DFT results

Formula & Case & Functional & Remark & Peak emission energy E$_{em}$ for hole capture at charge +1 (if radiative) [eV] \\
\hline
tetragonal perovskite lead titanate & Hf$_\text{Pb}$ & r2SCAN with HSE06 band edges & such peaks were too low in GaN & 2.04 \\